cesium sodium iron fluoride (Cs2NaFeF6) (space group Fm-3m) by r2SCAN+U → density of states effective mass for electrons 38 m_e, Nc at 300 K 5.8e+21 cm⁻³, energy difference from the first conduction band to the next with the same spin 0.00 eV, effective mass (holes) 11 m_e, valence-band density-of-states effective mass 10 m_e, valence band effective density of states Nv at 300 K 8e+20 cm⁻³
thorium protactinium nickel arsenide (ThPaNi2As2) (space group P-3m1) by r²SCAN → optical reflectivity R at 450 nm 43 %, optical reflectivity R at 550 nm 47 %, optical reflectivity R at 633 nm 45 %, optical reflectivity R at 650 nm 46 %
magnesium indium silicide (Mg2InSi) (space group P21/m) by r²SCAN → unscreened Drude ħω_p 5.10 eV, minimum unscreened plasma energy over polarizations 4.61 eV, lowest plasmon energy 12.94 eV, solar absorptance of an opaque sample 36 %, visible transmittance T_vis at a film thickness of 10 nm 11 %, hyperbolic bandwidth 0.00 eV
Al2AsP (space group I-42d) by HSE06 → theoretical minimum vertical gap between the valence and conduction bands 2.15 eV, theoretical band-gap energy (incl. SOC) 2.09 eV
MgNiRh2 (space group I-4m2) by r²SCAN → real part of the dielectric function at 633 nm -7.2, Im(ε) at 633 nm 32
iron arsenide (FeAs4) (space group C2221) by HSE06 → theoretical band gap 1.5 eV
silver copper gallium sulfide (AgCu2GaS4) (space group Pmn21) by r²SCAN → theoretical band gap 0.0 eV
TlGdCu2F8 (space group I422) by r²SCAN → ΔE_hull 38 meV per atom, cohesion energy 4.43 eV per atom, density ρ 6.04 g/cm^3, E_form (SOC) -2.669 eV per atom
Cs4GeSe4 (space group P42/nmc) by r2SCAN+rVV10 shifted to the HSE06 gap → direct-transition absorption onset at α = 1 × 10⁴ cm⁻¹ 3.22 eV, theoretical absorption onset relative to the band gap 0.27 eV, direct-transition absorption onset at α = 10 × 10⁴ cm⁻¹ 3.46 eV, α at 589 nm (direct transitions only) 0.00 per μm, theoretical maximum power conversion efficiency of a 0.5 μm thick solar cell from direct absorption 2.9 %
BaLi2O4Si (space group P63cm) by r²SCAN → ΔE_hull 0.0 meV per atom, cohesion energy 5.52 eV per atom, density ρ 4.03 g/cm^3
CaGeN2 (space group Pna21) by r²SCAN → hole mass parallel to the c-axis 1.8 m_e, mh* along b 5.0 m_e, hole eff. mass (a direction) 8.3 m_e
C18H24CuN2O12 (space group P-1) by r2SCAN+rVV10 → per-atom electron population of the occupied N(2p) states 3.1, DOS-weighted average of E − E_VBM over occupied N 2p states -6.62 eV, per-atom electron population of the occupied H(1s) states 0.5, DOS-weighted average of E − E_VBM over occupied H 1s states -6.57 eV, per-atom electron population of the occupied Cu(3d) states 9.2, DOS-weighted average of E − E_VBM over occupied Cu 3d states -1.76 eV